Computed values

When orthorhombic Bi$_2$MoO$_6$ is calculated with DFT-HSE06, the computed minimum direct energy gap is 3.25 eV.
When V$_3$O$_2$(BO$_3$) (space group P2$_1$2$_1$2) is calculated with DFT-HSE06, the computed minimum direct energy gap is 1.42 eV, the D$_{calc}$ is 4.59 g/cc and the E$_{compound}$ − E$_{competing}$ phases is -38 meV/atom.
When Sn6SiO8 (space group F-43m) is calculated with DFT-HSE06, the computed minimum direct energy gap is 2.56 eV and the computed band gap including spin-orbit coupling is 2.19 eV.
When NiSiO$_3$ (space group R-3) is calculated with DFT-HSE06, the computed minimum direct energy gap is 5.37 eV.